clean Cu(111) surface, (cyclopentadienyl)tris(dimethylamido)hafnium adsorbed on a full inhibitor layer of 2,2,6,6-tetramethyl-3,5-heptanedione (enol) (bound by Hthd → C11H19O2* + ½ H2; 1.3 per nm²), cell footprint 1.48 nm²; r2SCAN+rVV10 (remark: the inhibitors move aside, over an unknown barrier); d<sub>min</sub>(Hf_molecule–H_inhibitor) 3.07 Å; z(Hf, precursor) − z(top heavy atom, undisturbed layer) 0.7 Å; adsorbate net charge from Bader analysis -0.01 e
vacuum-separated HfO<sub>2</sub> (010) slab containing 6 cation planes and constructed from the non-centrosymmetric orthorhombic structure (space group Pca2_1), polar axis ∥ c, 1 (3 O → 2 N)/26 Å² per face; one-shot HSE06 on r2SCAN+rVV10 orbitals and geometries (remark: not checked against measurements; the k-mesh can miss a band edge); ionisation potential averaged over the two faces 7.19 eV; electron affinity χ (two-surface average) 2.95 eV; computed bandgap energy (counting any surface states) 4.24 eV
Ce-doped polar orthorhombic Hf<sub>0.5</sub>Zr<sub>0.5</sub>O<sub>2</sub> (Pca2₁) with Ce on 12.5% of cation sites, (001) thin film under 0% epitaxial strain, equal biaxial, one Hf<sub>14</sub>Zr<sub>14</sub>Ce<sub>4</sub>O<sub>64</sub> SQS supercell, single-domain, Cartesian 1 along the longest lattice vector of the polar cell, 3 along +P with fluorite as the zero of polarization; r2SCAN meta-GGA (remark: not checked against measurements); piezoelectric constant e<sub>33</sub> -1.45 C m⁻²; piezoelectric constant e<sub>31</sub> -1.76 C m⁻²; piezoelectric constant e<sub>32</sub> -1.55 C m⁻²; piezoelectric constant e<sub>15</sub> -0.23 C m⁻²; piezoelectric constant e<sub>24</sub> 0.66 C m⁻²
gas-phase dissociative ionization e⁻ + Te(iPr)F → Te(iPr)⁺ + F + 2 e⁻; B2GP-PLYP-D3(BJ)//ωB97X-D3(BJ) (remark: not checked against measurements); thermodynamic threshold energy at 0 K 11.56 eV
InGaZnO<sub>4</sub> (indium gallium zinc oxide) (#10), N interstitial, Ga and Zn ordered in rows, charge +2, C1 symmetry, local vibrational mode: the 2nd highest of 3 found about its light atoms, an asymmetric O-N-O stretch; RPBE at r2SCAN's lattice (remark: its lab check passed, but had no case like this; further local modes may be missing); harm. freq. 946 1/cm
interstitial O in amorphous In-Ga-Zn oxide (In:Ga:Zn = 3:2:1), at a site where it rests at charge 0 as a peroxide ion, with O bonded to Ga at 1.91 Å, In at 2.16 Å, and O bonded to Zn at 1.98 Å, Ga at 2.01 Å; HSE06 hybrid DFT (remark: a learned potential made the glass; not checked against measurements, and a related check on crystals missed; a single hole may be bound too weakly; one site in one model); effective Hubbard correlation energy U of the defect -1.04 eV
free pair of neutral helium and oxygen atoms, lowest electronic state found, classical scattering, repulsive part of the potential, vs. center-of-mass energy; scalar-relativistic LDA (remark: not checked against measurements); momentum-transport cross section for collisions at 100 eV 0.541 Å²; momentum-transport cross section for collisions at 300 eV 0.257 Å²; momentum-transport cross section for collisions at 1000 eV 0.0830 Å²; momentum-transport cross section for collisions at 3000 eV 0.0213 Å²
Y/Ta co-substituted Pca2₁ Hf<sub>0.5</sub>Zr<sub>0.5</sub>O<sub>2</sub> (Y on 3.12% of cation sites, Ta on 3.12% of cation sites), cell and ions relaxed to zero stress, single Hf<sub>15</sub>Zr<sub>15</sub>YTaO<sub>64</sub> SQS cell, single-domain state, 1 along the long axis, 3 along P measured from the fluorite phase; DFT (PBEsol) (remark: not checked against measurements); stiffness tensor element c<sub>11</sub> 370 GPa; stiffness tensor element c<sub>22</sub> 384 GPa; stiffness tensor element c<sub>33</sub> 371 GPa; stiffness tensor element c<sub>23</sub> 128 GPa; stiffness tensor element c<sub>13</sub> 113 GPa; stiffness tensor element c<sub>12</sub> 147 GPa